At the PBEsol level, LuGaO3 [R32] shows an elastic Debye temperature θ$_D$ of 432.0 K.